First-principles data

We ran HSE06 on ordered Na0.5Li0.5CuH2 (space group I-42m) and found that its computed bandgap energy is 1.4 eV.